We ran r2SCAN+D3(BJ) on anatase titanium(IV) oxide (space group I41/amd) and found that its electron effective mass m* is 0.62 m₀. When it is measured, the electron mass is 1 m_e (anatase, single crystal).